{"formula": "CaB₂Se₄", "sg": "Cccm", "xc": "r²SCAN+rVV10", "formation energy [eV/atom]": -0.78}